DFT results

At the RS-DDH level, KCuH2 [C2/m] (+3% uniaxial strain along [001]) shows a computed lowest direct bandgap of 3.236 eV.

At the DD-RSH-CAM level, Hf2TiGeC4 [P3m1] shows a computed lowest direct bandgap of 1.813 eV.

At the SCAN0 level, tetragonal Cs2Ag2SeTe [P4mm] (on the lattice of Cs2Na2SeTe) shows a computed lowest direct bandgap of 2.456 eV.

According to HSE, rhombohedral Cs2SrS2O8 [R-3m] has a computed lowest direct bandgap of 7.595 eV.

In the lab, NaF (NaCl structure, Fm-3m) shows a band gap of 11.6 eV. According to rVV10, tetragonal sodium fluoride (NaF) [I4/mmm] has a computed lowest direct bandgap of 5.015 eV.

At the HISS level, orthorhombic ordered Cd0.5Hg0.5Te [Pmm2] shows a computed lowest direct bandgap of 1.004 eV.

At the HSEsol level, orthorhombic GaAlBP3 [Imm2] (on the lattice of GaAlBAs3) shows a computed lowest direct bandgap of 1.735 eV.

According to DD-r2SCANH, rhombohedral Na2TaBiO6 [R3] (-1.6% biaxial strain in the (10-10) plane) has a computed lowest direct bandgap of 3.743 eV.